Computed values

crystal, system, method, remark, ¹¹⁵In quadrupolar coupling constant C_Q [MHz], electric field gradient asymmetry parameter
amorphous 2:1:1 indium-gallium-zinc oxide, "In atom (neighbours O at 2.08, 2.12, 2.18, 2.30, 2.31 and 2.36 Å; nearest metal Ga at 3.01 Å; 2.6 Å from the defect) at interstitial H (charge +1; as a hydroxyl; nearest metals In at 2.6 Å, In at 2.8 Å, Ga at 2.8 Å, In at 2.9 Å and Ga at 3.1 Å)", r2SCAN, "such values missed their lab check, which had only other elements; a learned potential made the glass", 164, 0.40
amorphous 2:1:2 indium-gallium-zinc oxide, "In atom (bonded to 6 O; 3.74 Å from the defect) at an O vacancy (charge 0; the missing O was bonded to 2 In and 2 Zn; nearest metals In at 2.0 Å, In at 2.2 Å, Zn at 2.6 Å, Zn at 3.1 Å and In at 3.7 Å)", r2SCAN, "such values missed their lab check, which had only other elements; a learned potential made the glass; it may ionize in a larger cell; the sign means little, as η is near 1", -334, 0.97